[r2SCAN+rVV10] CrCaCl₄ (P1̄): total magnetic moment per atom = 0.0 μ_B/atom
[DFT-r2SCAN] SnNi₃B (Pm3̄m): total magnetic moment per atom = 0.0 μ_B/atom
[DFT-r2SCAN] AlLiSBr₂ (P3m1): total magnetic moment per atom = 0.0 μ_B/atom
[r2SCAN+rVV10] NbCu₂TlS₄ (Ama2): total magnetic moment per atom = 0.0 μ_B/atom